First-principles data

LAK predicts that hexagonal Y2ScAl6 in P6/mmm has a computed energy gap of 0.00 eV.
HSE12 gives tetragonal Mg2ScNi3 in P4/mmm a computed energy gap of 0.00 eV.
optB86b-vdW predicts that orthorhombic WHfO4 in Imm2 (on the lattice of WTiO4) has a computed energy gap of 0.00 eV.
evGW0@PBEsol gives Ca3SbBrCl2 in P4/mmm a computed energy gap of 3.73 eV.